DFT results

compound & system & functional & remark & ¹⁷O QCC (C_Q) [MHz] \\
\hline
amorphous InGaZnO4 with a low mass density of 5.53 g cm⁻³ & O atom (bonded to 3 In and 1 Ga at 1.89 to 2.26 Å), no defects, quench #3 & HSE06 on r2SCAN geometries & such values missed their lab check; a learned potential made the glass & 2.17 \\
amorphous In-Ga-O with In:Ga = 1:2 & O atom (bonded to 2 In and 1 Ga; 3.78 Å from the defect) at an O vacancy holding one H (charge +1; as H on metal; the missing O was bonded to 2 In and 1 Ga; nearest metals Ga at 1.9 Å, In at 2.2 Å, In at 2.4 Å, Ga at 3.0 Å and Ga at 3.4 Å) & HSE06 on r2SCAN geometries & such values missed their lab check; a learned potential made the glass & 4.49 \\
amorphous InGaZnO_x (In/Ga/Zn molar ratio 2/2/1) & O atom (bonded to 1 In, 1 Ga and 1 Zn at 1.84 to 2.06 Å), no defects, quench #6 & HSE06 on r2SCAN geometries & such values missed their lab check; a learned potential made the glass & 5.06 \\